We ran RPA@PBEsol on Ni3Bi in I4/mmm (remark: doubtful: it includes the strain energy of another functional's geometry) and found that its formation energy is 0.13 eV per atom.